r²SCAN+rVV10 gives TlZn2Ga3S8 (P-4) a formation energy per atom of -0.76 eV per atom.

r²SCAN+rVV10 gives GdBrCl2 (Cm) a formation energy per atom of -2.44 eV per atom.